Calculated properties

compound; system; functional; remark; result
outward diffusion of F at the Si-terminated ZrSi2(021) surface; axes c < a < b, 1.6 F atoms/nm², from its most stable site 2.58 to 5.16 Å deep to that up to 2.58 Å deep; RPBE on rescaled rev-vdW-DF2 geometries; "not checked against measurements; the saddle leads to a state with a displaced host atom"; overall barrier (without zero-point energy) 0.30 eV
fluorinated (1̄11) surface of monoclinic ZrO₂ with 18.0 F atoms per nm²; ligand transfer F* + Ga(CH3)3 → CH3* + GaF(CH3)2, which hands CH3 to a top Zr atom (originally bonded to 5 F and 3 O), cell area 1.33 nm²; HSE06-D3(BJ)//r2SCAN+rVV10; "r2SCAN+rVV10 missed its lab check on barriers; a lower path may exist; a more strongly bound state lies off this path; the starting site has a lower form; the surface is metastable, as it has a lower form"; overall barrier (largest rise from any state to a later one, desorption included) 1.52 eV
clean anatase TiO₂(101) surface; "etch step *OH + *OH → *O + H2O(g) (H2O forming from OH and a neighbouring OH; once the site has reacted with 2 HBr), in-plane cell area of 1.16 nm²"; rev-vdW-DF2//r2SCAN+rVV10; "not checked against measurements; a higher saddle may lie on the way; includes a rearrangement after desorption; the initial surface may have a lower form"; overall barrier (largest rise from any state to a later one, desorption included) 1.12 eV
GaN(0001), with OH on three in four of the top Ga atoms and H2O on the rest; reaction O-H* + Ti(NMe2)4 → O-Ti(NMe2)3* + HNMe2 (first ligand exchange), 1.05 nm² cell; rev-vdW-DF2//r2SCAN+rVV10; "r2SCAN+rVV10 missed its lab check on barriers; a higher saddle may lie on the way; includes a rearrangement after desorption; other bonds change too; the polar slab has an unscreened field; the saddle covers only a later part of the step; the saddle may be that of another motion"; overall barrier (largest rise from any state to a later one, desorption included) 0.06 eV
inward diffusion of F at the Mo(100) surface; 1.3 F atoms/nm², from its most stable site up to 2.15 Å deep to that 2.15 to 4.3 Å deep; r2SCAN+rVV10 on rescaled rev-vdW-DF2 geometries; not checked against measurements; overall barrier (without zero-point energy) 0.77 eV
diffusion of N toward the bulk at the Si/Ti-terminated Ti₅Si₃(0001) surface; nitrogen coverage 2.1 nm⁻², from the most favorable site on the surface to the most favorable one at most 2.15 Å beneath it; BEEF-vdW on rescaled rev-vdW-DF2 geometries; not checked against measurements; overall barrier (without zero-point energy) 0.56 eV
C in-diffusion at γ-TiAl(110) with Al termination; indices of the four-atom cell, 1.5 C atoms/nm², from its most stable site up to 2.15 Å deep to that 2.15 to 5 Å deep; BEEF-vdW on rescaled rev-vdW-DF2 geometries; "not checked against measurements; a whole plane shifted sideways, so it may depend on the slab's size"; overall barrier (without zero-point energy) 2.48 eV
out-diffusion of N toward the ferromagnetic Co(0001) surface; adsorbate density 10.5 N nm⁻² (5/cell), subsurface-to-surface path of the weakest-bound atom between its lowest-energy sites, initial depth up to 2.15 Å, remaining adsorbates on the surface; rev-vdW-DF2; "not checked against measurements; metastable, as a structure with another adatom moved lies lower; a lower route may have been missed"; "overall barrier (without zero-point energy) 1.16 eV; zero-point correction to the barrier 0 eV; rate prefactor (300 °C) 6.5e+12 s⁻¹"